Within r²SCAN, a threefold-coordinated Si atom (O_3≡Si•) near the interface of SiO2 on Si(001) (model 4) (3.3 Å into the amorphous SiO2 from interface 1, total charge +1, reaction: Si-H + H on an anion → bare Si + H2) (remark: one path at one site in one model; only H's modes are counted, with one too many at the saddle; the same calculation in HSE06 missed its lab check) is found to have a zero-point energy of the transition state minus that of the reactant state, with hydrogen of -0.163 eV, a zero-point energy correction to the forward activation energy, with deuterium of -0.115 eV, a ΔZPE of the reverse barrier with hydrogen of -0.042 eV, a change in reverse barrier height due to zero-point energy, D case of -0.030 eV, a ZPE(final state) − ZPE(initial state), H isotope of -0.121 eV and a reaction ZPE change, products minus reactants, with D of -0.086 eV.